{"compound": "trigonal ordered Al0.5Ga0.5P(11-20) surface", "space_group": "No. 156", "system": "5.8 Å slab", "method": "LDA", "CBM depth below vacuum [eV]": 4.78}
{"compound": "hexagonal Ca4Sb2Se(11-20) surface", "space_group": "No. 187", "system": "9.9 Å slab", "method": "GGA-PBE", "CBM depth below vacuum [eV]": 1.34}
{"compound": "tetragonal CsTlClI(110) surface", "space_group": "No. 99", "system": "10.5 Å slab", "method": "HSE06@PBE", "CBM depth below vacuum [eV]": 1.93}
{"compound": "trigonal ordered Al0.5Ga0.5As(11-20) surface", "space_group": "No. 156", "system": "16.0 Å slab", "method": "PBE+D3(BJ)", "CBM depth below vacuum [eV]": 3.84}
{"compound": "GaAlO3", "space_group": "R3c", "system": "(11-20) surface, 4.9 Å film", "method": "LDA", "CBM depth below vacuum [eV]": 4.98}
{"compound": "monoclinic ordered NiCl1.5Br0.5", "space_group": "No. 12", "system": "two-dimensional crystal, 1 ML", "method": "r2SCAN+rVV10", "CBM depth below vacuum [eV]": 4.98}
{"compound": "InGa4PSb4", "space_group": "Cm", "system": "(010) surface, 6.4 Å film", "method": "PBEsol+D3(BJ)", "CBM depth below vacuum [eV]": 4.53}
{"compound": "3R-GaSe", "system": "two-dimensional crystal, layer count 4", "method": "LDA", "remark": "doubtful", "CBM depth below vacuum [eV]": 4.55, "experiment": "GaSe (phase not stated): electron affinity 3.35 eV"}
{"compound": "PtSSe", "space_group": "P3m1", "system": "sheet, 3 layers", "method": "GGA-PBEsol", "remark": "doubtful", "CBM depth below vacuum [eV]": 4.42}
{"compound": "beta-TaNO(010) surface", "system": "5.1 Å slab", "method": "HSE06@PBE", "CBM depth below vacuum [eV]": 2.33}
{"compound": "InGa2P3", "space_group": "Cmc21", "system": "(110) surface, 7.7 Å film", "method": "WC", "CBM depth below vacuum [eV]": 3.76}
{"compound": "monoclinic ordered WSe1.5Te0.5", "space_group": "No. 12", "system": "two-dimensional crystal, 1 ML", "method": "LDA", "remark": "doubtful", "CBM depth below vacuum [eV]": 3.90}
{"compound": "trigonal ordered Cd0.5Hg0.5Te(11-20) surface", "space_group": "No. 156", "system": "9.2 Å slab", "method": "HSE", "CBM depth below vacuum [eV]": 3.79}
{"compound": "Sc2Se2Te", "system": "neutral v_{Se} (6-fold site) in a sheet, supercell of 35 atoms", "method": "GGA-PBEsol", "remark": "doubtful", "CBM depth below vacuum [eV]": 4.91}
{"compound": "monoclinic InSb3Te6", "space_group": "No. 8", "system": "two-dimensional crystal, layer count 2", "method": "PBE+D3(BJ)", "remark": "doubtful", "CBM depth below vacuum [eV]": 4.53}
{"compound": "rhombohedral MgLa2TiO6(11-20) surface", "space_group": "No. 148", "system": "11.1 Å slab", "method": "GGA-PBEsol", "CBM depth below vacuum [eV]": 2.87}